Computed values

Within PET-MAD (a learned potential), Cu Σ11(113) with O_i at GB site 2 is found to have a segregation energy per defect of -0.346 eV, a boundary energy of -0.179 J/m² and an excess volume of 0.780 Å.
Within PET-MAD (a learned potential), O2 on a Re monolayer on Ir(111) under -4% strain with 3/4 ML of preadsorbed O is found to have a O2 dissociation barrier of 0.00 eV and a O2 dissociative adsorption energy of -6.68 eV.
the antimony dopant replacing silicon at site 1 of atomic plane 3 (coordinated by 4 Si) at the interface between silicon and amorphous Ti0.62Si0.38, sample 2 was studied in r2SCAN (VASP, relaxed), where its segregation energy from the bulk equals -0.443 eV, its shift of the electron barrier equals -0.420 eV and its volume added by the dopant equals 6.31 Å³.
antimony substituted for silicon at site 1 (next to 1 Ge and 3 Si) in atomic plane 5 of wide sample 2 of an amorphous Ti0.50(Si,Ge)0.50 contact on Si0.5Ge0.5 was studied in r2SCAN, where its volume added by the dopant equals 8.45 Å³, its energy left once the dopant is taken out equals 0.00062 eV and its volume change left once the dopant is taken out, in size equals 0.032 Å³.
Ga for Ge in plane 2 (site 2, with 1 Ge and 3 Si as neighbours) at a contact of amorphous Ti0.33(Si,Ge)0.67 on Si0.5Ge0.5, sample 4 was studied in PET-MAD (a learned potential, unrelaxed), where its segregation energy from the bulk equals -0.0991 eV.
Within PET-MAD (a learned potential, unrelaxed), the boron impurity replacing the silicon atom at site 1 (surrounded by 4 Si) in atomic layer 3 of sample 3 of an amorphous Ti0.62(Si,Ge)0.38 contact to Si0.5Ge0.5 is found to have a segregation energy from the bulk of 0.199 eV.
oxygen on Al(111) at +3% strain was studied in r2SCAN (our DFT code, free layers: 2, k points: 12, layers: 4), where its O adsorption energy at 1/4 ML equals -4.65 eV, its O adsorption energy from 1/4 to 1/2 ML equals -5.14 eV, its change in work function at 1/4 ML equals -0.11 eV and its upright O vibration at 1/4 ML equals 385 cm⁻¹.
Within r2SCAN (VASP, on a learned potential's structure, coarse mesh), a Σ27(115) grain boundary in Ir with Si at interstitial site 1 is found to have a segregation energy per defect of -1.23 eV.
a Σ3(112) grain boundary in Mo with O at interstitial site 1 and S at interstitial site 2, in a 3-fold supercell was studied in PET-MAD (a learned potential), where its segregation energy per defect equals -0.658 eV, its boundary energy equals 0.00853 J/m² and its excess volume equals 0.555 Å.
O2 on -4.8%-strained Re(0001) at an oxygen coverage of 3/4 ML was studied in r2SCAN (VASP), where its O2 dissociation barrier equals 0.46 eV, its O2 dissociative adsorption energy equals -5.94 eV and its work function before O2 arrives equals 6.41 eV.
Within PET-MAD (a learned potential), O/Pt/Pt/Pd(111) at +4% strain is found to have a O adsorption energy at 1/4 ML of -2.35 eV, a O adsorption energy from 1/4 to 1/2 ML of -1.77 eV, a O adsorption energy from 1/2 to 1 ML of -0.788 eV and a upright O vibration at 1/4 ML of 416 cm⁻¹.
the selenium dopant replacing silicon at site 1 of atomic plane 2 (coordinated by 4 Si) at the interface between silicon and amorphous Ti0.50Si0.50, sample 23 was studied in r2SCAN (our DFT code, unrelaxed), where its segregation energy from the bulk equals -0.831 eV and its shift of the electron barrier equals -0.492 eV.
Within PET-MAD (a learned potential), the Σ13(134) boundary of Rh with S occupying interstitial position 1 is found to have a segregation energy per defect of -1.73 eV and an excess volume of 0.619 Å.
wide model 3 of the a-Ti0.50Si0.50/Si interface with Al_Si in plane 5 (site 3, 4 Si in the first shell) was studied in HSE06 (VASP, unrelaxed), where its segregation energy from the bulk equals -0.964 eV and its shift of the electron barrier equals 0.464 eV.
wide model 4 of the a-Ti0.50Si0.50/Si interface with In_Si in plane 1 (site 1, 4 Si in the first shell) was studied in HSE06 (VASP, unrelaxed), where its segregation energy from the bulk equals -1.68 eV and its shift of the electron barrier equals 0.0496 eV.
Within PET-OMATPES (a learned potential), a Σ3 twist (110) grain boundary in Co, second form, with S in hole 1 and B in hole 2 is found to have a segregation energy per defect of -1.51 eV, a boundary energy of -0.678 J/m² and an excess volume of 0.799 Å.
Within HSE06 (PySCF, grid: 75x302, spin orbit: False), Al(NH2) insertion into H3Ge-NHSiH3 is found to have a binding energy of the complex of 19.18 kJ/mol, an insertion barrier of 18.99 kJ/mol and a reaction energy of -212.30 kJ/mol.
a Σ17(410) grain boundary in Cu with its roomy atom taken out and its tight atom taken out was studied in PET-MAD (a learned potential, grain ang: 18, relaxed ang: 14), where its segregation energy per defect equals -0.335 eV, its boundary energy equals 2.00 J/m² and its excess volume equals 0.829 Å.
Within PET-MAD (a learned potential), O hopping along Si³⁺-S(for O)-Ge(for Si⁴⁺) at a Si(001)/SiO2 interface, model A (across 2: Si-O-Si 124°) is found to have a formation energy relative to the atom in crystalline Si of 1.76 eV and a migration barrier of 1.47 eV.
the insertion of AlBr into H3Si-SiH2OH was studied in OrbMol (a learned potential, on PBE0 structures), where its reaction energy equals -54.92 kJ/mol and its singlet-triplet gap of the attacker equals 117.28 kJ/mol.
a (21-30) grain boundary in ruthenium containing a monovacancy at its compressed site was studied in LDA (CP2K, on a learned potential's structure), where its specific resistance equals 0.6071 fΩ m².
Within r2SCAN, a Σ13(134) grain boundary in Ir with H at interstitial sites 2 and 3, S at the roomy substitutional site and Si at the tight substitutional site is found to have a segregation energy per defect of -0.929 eV, a boundary energy of 0.271 J/m², an excess volume of 1.20 Å and a specific resistance of 1.061 fΩ m².
Within PET-MAD (a learned potential), the carbon diffusion step along an O-Si⁴⁺-O unit in +0.2%-strained amorphous SiO2 (structure A, around site 60, 133° and 140° Si-O-Si bridges) is found to have an energy change in the hop of 0.224 eV and a migration barrier of 2.38 eV.
O2 on Mo(110), with oxygen at 1/4 ML was studied in PET-MAD (a learned potential), where its O2 dissociation barrier equals 0.00 eV and its O2 dissociative adsorption energy equals -9.06 eV.